Calculated properties

cubic CoGaSn (F-43m, no. 216) by DFT (r2SCAN) (remark: without LO-TO splitting) => highest Γ-point phonon frequency 209 1/cm
tetragonal Rh2CuGe (P4/mmm, no. 123) by hybrid DFT (HSE06) => average DOS within approximately ±0.2 eV of the Fermi level 0.347 states/eV per atom, Fermi velocity averaged over the Fermi surface 4.781 10⁵ m/s
rhombohedral ordered YSc0.5Ga0.5N2 (R3m, no. 160) by DFT (PBEsol) => hole effective mass (harmonic mean over directions) 0.590 m₀
RhSn (P213) by DFT (PBEsol) => formation enthalpy -0.50 eV/atom
orthorhombic TiTa (Imma, no. 74) by SOGGA => average DOS within approximately ±0.2 eV of the Fermi level 1.848 states/eV per atom, Fermi velocity averaged over the Fermi surface 2.960 10⁵ m/s
trigonal EuMn2Sb2 (P-3m1, no. 164) by DFT (r2SCAN) (remark: not the ground state) => average DOS within approximately ±0.2 eV of the Fermi level 0.757 states/eV per atom, DOS spin polarization near EF 22.29 %, largest local magnetic moment (spin contribution) 6.995 Bohr magnetons
tetragonal Ta3Mo2Rh (P4/mmm, no. 123) by DFT (PBEsol) => average DOS within approximately ±0.2 eV of the Fermi level 0.666 states/eV per atom, VRH shear modulus G 78.44 GPa, VRH-averaged elastic modulus E 212.9 GPa, elastic stiffness c11 389.6 GPa, elastic stiffness c12 200.9 GPa, elastic stiffness c13 160.4 GPa
orthorhombic ordered PbSbO2Br0.5Cl0.5 (Amm2, no. 38), -0.8% uniaxial strain along [001] by hybrid DFT (HSE06) => theoretical smallest valence-to-conduction band gap at the same k-point 2.804 eV
orthorhombic ordered Sn0.25Si0.75 (Cmcm, no. 63), -0.75% biaxial strain in the (100) plane by GFN1-xTB (tight binding) => atomic volume 23.6 Å³ per atom
orthorhombic ordered Hg0.2Zn0.8Se0.8Te0.2 (Imm2, no. 44) by Stillinger-Weber (force field) => K0 65 GPa
Ca3SiO5 (P-43m), on the lattice of Ca3GeO5 by DD-RSH-CAM => theoretical smallest valence-to-conduction band gap at the same k-point 6.528 eV
rhombohedral ordered Ga0.5Al1.5PBi (R3m, no. 160), +1.5% biaxial strain in the (0001) plane by PBEsol+D3(BJ) => atomic volume 25.4 Å³ per atom